Simulation summary

crystal, method, remark, top optical phonon [cm-1]
orthorhombic W3Al2O12, GGA-PBEsol, without LO-TO splitting, 1039